Simulation summary

Compound, Space group, Method, Remark, "Calculated gap between filled and empty bands at the mesh's k-points, which can be wider than the band gap (0 if under 0.1 eV) [eV]"
YFeTeO6, #163, PBE+U, -, 2.50
LiZnCrF6, #163, PBE+U, -, 3.89
Mn2CoWO6, R3, r2SCAN, -, 1.23
Rb2K4Cr2O7, P21/c, PBE+U, -, 2.29
La3V5SiO14, P1, PBE+U, -, 1.69
Y4Mn9O17, P1, PBE+U, -, 0.62
Ni12Ga3Sn, #123, PBE, -, 0.00
LiTlCr4O9, #12, PBE+U, -, 0.00
CsVO3, Pbcm, r2SCAN, -, 3.17
Hf2Mn3Al, #194, PBE, -, 0.00
Y2Cr2Al2O9, #55, PBE+U, -, 2.98
Na8MnO6, P63cm, r2SCAN, -, 0.72
LiAg2CrO3, #136, r2SCAN, -, 0.16
Cd2CoWO6, #14, PBE+U, -, 1.85
Mg8Fe4B, #227, PBE, -, 0.00
HfZrNiGe4, #63, PBE, -, 0.00
KCrGe3O8, #2, PBE+U, -, 2.51
Sr2NiGaO5, #46, PBE+U, -, 0.00
PrDy2CrS6, #36, PBE, 4f levels left out, 0.00
Mg2CoF6, P-31c, r2SCAN, -, 2.03
Sr3GaVO7, #107, r2SCAN, -, 0.00
HoCoSn, #62, PBE, 4f levels left out, 0.00
V2Se2O11, #15, PBE+U, -, 2.15
Sm2Co3Ge, #194, PBE, 4f levels left out, 0.00
Ba2VFeO5, #9, r2SCAN, -, 0.48
Fe2B2Si, #63, PBE, -, 0.00
YMnF6, #132, r2SCAN, -, 1.04
CsNi2F5, #74, PBE+U, -, 1.99
BaY2FeO5, P4/mbm, r2SCAN, -, 1.36
Ba3MnGaO6, R-3c, PBE+U, -, 0.00
SrBi2Ni2O7, C2, PBE+U, -, 1.73
EuSmCo5Zn2, R-3m, PBE+U, 4f levels left out, 0.00